La2RuOsP2O2 (P-4m2), 189Os Mössbauer parameters / r²SCAN / Mössbauer quadrupole coupling of osmium 16.06 mm/s / Os-site Vzz 22.6 ×10²¹ V/m² / electric field gradient asymmetry η at the osmium nucleus 0.00
La8RuAg2C (P-1), 99Ru Mössbauer parameters / r²SCAN / Mössbauer quadrupole coupling of ruthenium -0.29 mm/s / Ru-site Vzz -3.75 ×10²¹ V/m² / electric field gradient asymmetry η at the ruthenium nucleus 0.56
Y3Os4Ge13 (Pm-3n), 189Os Mössbauer parameters / r²SCAN / Mössbauer quadrupole coupling of osmium 2.83 mm/s / Os-site Vzz 3.97 ×10²¹ V/m² / electric field gradient asymmetry η at the osmium nucleus 0.00
LiTlOs2O8 (C2/m), 189Os Mössbauer parameters / r²SCAN / Mössbauer quadrupole coupling of osmium -5.94 mm/s / Os-site Vzz -8.34 ×10²¹ V/m² / electric field gradient asymmetry η at the osmium nucleus 0.23
La6OsO12 (R-3), 189Os Mössbauer spectrum / r²SCAN / Mössbauer quadrupole coupling of osmium -11.65 mm/s / Os-site Vzz -16.4 ×10²¹ V/m² / electric field gradient asymmetry η at the osmium nucleus 0.81
Rb2OsCl6 (I4/mmm), 189Os Mössbauer parameters / r²SCAN+rVV10 / Mössbauer quadrupole coupling of osmium 24.95 mm/s / Os-site Vzz 35.0 ×10²¹ V/m² / electric field gradient asymmetry η at the osmium nucleus 0.00
RbKOsCl6 (P312), 189Os Mössbauer spectrum / r²SCAN+rVV10 / Mössbauer quadrupole coupling of osmium -25.40 mm/s / Os-site Vzz -35.7 ×10²¹ V/m² / electric field gradient asymmetry η at the osmium nucleus 0.89
Na3Ca2OsO6 (C2/m), 189Os Mössbauer parameters / r²SCAN / Mössbauer quadrupole coupling of osmium -2.72 mm/s / Os-site Vzz -3.82 ×10²¹ V/m² / electric field gradient asymmetry η at the osmium nucleus 0.07
Rb3K2OsO6 (C2/m), 189Os Mössbauer parameters / r²SCAN / Mössbauer quadrupole coupling of osmium 13.93 mm/s / Os-site Vzz 19.6 ×10²¹ V/m² / electric field gradient asymmetry η at the osmium nucleus 0.03
KOs(PO4)2 (R-3), 189Os Mössbauer parameters / r²SCAN / Mössbauer quadrupole coupling of osmium -3.22 mm/s / Os-site Vzz -4.52 ×10²¹ V/m² / electric field gradient asymmetry η at the osmium nucleus 0.30
Ac2OsO6 (P21/c), 189Os Mössbauer parameters / r²SCAN / Mössbauer quadrupole coupling of osmium -10.35 mm/s / Os-site Vzz -14.5 ×10²¹ V/m² / electric field gradient asymmetry η at the osmium nucleus 0.89
C14H12Cl3N5Os (C2/c), 189Os Mössbauer spectrum / r²SCAN+rVV10 / Mössbauer quadrupole coupling of osmium 26.81 mm/s / Os-site Vzz 37.6 ×10²¹ V/m² / electric field gradient asymmetry η at the osmium nucleus 0.72
OsBr2Cl8 (C2/m), 189Os Mössbauer parameters / r²SCAN+rVV10 / Mössbauer quadrupole coupling of osmium 13.05 mm/s / Os-site Vzz 18.3 ×10²¹ V/m² / electric field gradient asymmetry η at the osmium nucleus 0.29
CeOs4As12 (Im-3), 189Os Mössbauer parameters / r²SCAN / Mössbauer quadrupole coupling of osmium 10.83 mm/s / Os-site Vzz 15.2 ×10²¹ V/m² / electric field gradient asymmetry η at the osmium nucleus 0.00
RbMnOsO6 (P312), 189Os Mössbauer parameters / r²SCAN / Mössbauer quadrupole coupling of osmium -21.74 mm/s / Os-site Vzz -30.5 ×10²¹ V/m² / electric field gradient asymmetry η at the osmium nucleus 0.19
CsOsIrP2 (I-4m2), 189Os Mössbauer parameters / r²SCAN / Mössbauer quadrupole coupling of osmium 12.67 mm/s / Os-site Vzz 17.8 ×10²¹ V/m² / electric field gradient asymmetry η at the osmium nucleus 0.00
Mg2OsH4 (Cmcm), 189Os Mössbauer parameters / r²SCAN / Mössbauer quadrupole coupling of osmium -7.39 mm/s / Os-site Vzz -10.4 ×10²¹ V/m² / electric field gradient asymmetry η at the osmium nucleus 0.61
La6Os2PtBr3 (C2/m), 189Os Mössbauer parameters / r²SCAN+rVV10 / Mössbauer quadrupole coupling of osmium -12.47 mm/s / Os-site Vzz -17.5 ×10²¹ V/m² / electric field gradient asymmetry η at the osmium nucleus 0.01
Fr5OsO6 (C2/m), 189Os Mössbauer parameters / r²SCAN / Mössbauer quadrupole coupling of osmium 10.08 mm/s / Os-site Vzz 14.2 ×10²¹ V/m² / electric field gradient asymmetry η at the osmium nucleus 0.50
Ce6OsBr10 (P-1), 189Os Mössbauer spectrum / r²SCAN / Mössbauer quadrupole coupling of osmium -39.04 mm/s / Os-site Vzz -54.8 ×10²¹ V/m² / electric field gradient asymmetry η at the osmium nucleus 0.12
MgRhOsO6 (P42nm), 189Os Mössbauer parameters / r²SCAN / Mössbauer quadrupole coupling of osmium -13.49 mm/s / Os-site Vzz -18.9 ×10²¹ V/m² / electric field gradient asymmetry η at the osmium nucleus 0.66
ErOs2Si2 (I4/mmm), 189Os Mössbauer parameters / r²SCAN / Mössbauer quadrupole coupling of osmium 12.80 mm/s / Os-site Vzz 18.0 ×10²¹ V/m² / electric field gradient asymmetry η at the osmium nucleus 0.00